First-principles data

Task: estimate the GGA-PBE result for Zr4ZnGeC2 (P-6m2).
Answer: mean density of states in a window of roughly ±0.4 eV centred on EF 0.501 states/eV per atom

Q: What does GGA-PBE give for a (100)-oriented surface of Zr4PtZn (C2/m) (5.4 Å slab) (remark: doubtful: the cell's symmetry or starting geometry may have kept it from a lower structure)?
A: The mean density of states in a window of roughly ±0.2 eV centred on EF is 1.357 states/eV per atom.